Simulation summary

## substitutional fluorine impurity (F_O) in low-density (5.53 g cm⁻³) amorphous InGaZnO4, O site, bond lengths before defect formation: 1.81 Å to Ga, 1.92 Å to Zn, 2.13 Å to In, εF at CBM, vs. ½F2 and ½O2
HSE06 (relaxed in HSE06) results
remark: a learned potential made the glass; not checked against measurements; one site in one model
E_form, charge state +1: -0.33 eV
E_form, charge state -1: 0.20 eV